Calculated properties

Calculations on a surface O atom (bonded to 3 Hf, and to S of the adsorbate; 2.5 Å below the adsorbate-free surface's top heavy atom) beside intact adsorbed SO2 on amorphous HfO2 with 6.7 OH groups/nm² (coverage 0.84 per nm²) with HSE06 ΔSCF on r2SCAN+rVV10 geometries (remark: its lab check passed, but had no case like this; one small patch, and a learned potential made the glass) yield a core-level O 1s binding energy (from the vacuum level of the adsorbate-free surface, calibrated to one measured line) of 535.83 eV and a core-level O 1s binding-energy shift (relative to the substrate's own line) of 1.48 eV.
Calculations on a surface O atom (bonded to H and Si, and to Nb of the adsorbate; level with the adsorbate-free surface's top heavy atom) beside the adsorbed product of the step O-H* + O-NbF4* → (O)2NbF3* + HF (earlier: NbF5 monomer binds at O-H and loses F as HF) on amorphous SiO2 with 4.1 OH groups/nm² (coverage 0.69 per nm²) with r2SCAN ΔSCF on r2SCAN+rVV10 geometries (remark: its lab check passed, but had no case like this; one small patch, and a learned potential made the glass; the surface is metastable, as it has a lower form; the product may have lower forms) yield a core-level O 1s binding energy (from the vacuum level of the adsorbate-free surface, calibrated to one measured line) of 540.04 eV, a core-level O 1s binding-energy shift (relative to the substrate's own line) of 1.84 eV, an initial-state part of the O 1s shift (relative to the substrate's own line) of 1.32 eV and a final-state (screening) part of the O 1s shift (relative to the substrate's own line) of 0.52 eV.